Simulation summary

r2SCAN run on tetragonal ZrTi2Pd3 (P4/mmm, tetragonal) finished: width of hyperbolic range = 0.00 eV, mean interband ε2 from 800 to 2500 nm = 45
r2SCAN run on rhombohedral Mg3Pd4As (R-3m, rhombohedral) finished: width of hyperbolic range = 0.00 eV, mean interband ε2 from 800 to 2500 nm = 36
r2SCAN run on orthorhombic Sr2Cu3In (Fmmm, orthorhombic) finished: width of hyperbolic range = 0.00 eV, mean interband ε2 from 800 to 2500 nm = 33
r2SCAN run on Cu4Zn3 (R-3) finished: width of hyperbolic range = 0.00 eV, mean interband ε2 from 800 to 2500 nm = 2.5
r2SCAN run on BaPd3Al5 (Cmcm) finished: width of hyperbolic range = 0.00 eV, mean interband ε2 from 800 to 2500 nm = 40
r2SCAN run on Zr2IrZn6 (P-3m1) finished: width of hyperbolic range = 0.00 eV, mean interband ε2 from 800 to 2500 nm = 51
r2SCAN run on Ni2MnIn (I4/mmm) finished: width of hyperbolic range = 0.00 eV, mean interband ε2 from 800 to 2500 nm = 10
r2SCAN run on tetragonal LaCrMnC2 (I-4m2, tetragonal) finished: width of hyperbolic range = 0.00 eV, mean interband ε2 from 800 to 2500 nm = 33